Compound, Space group, System, Method, Result
ZnB2O4, I4/m, -, HSE06, atomic volume 9.9 Å³ per atom
In2 N1 Zr6, "P4/mmm, no. 123", uniaxially strained by -0.5% along [110], r²SCAN, average DOS within approximately ±0.2 eV of the Fermi level 0.930 states/eV per atom; E(ε) − E(0) 0.214 meV/atom; stress along the uniaxial loading direction (positive for tension) -0.590 GPa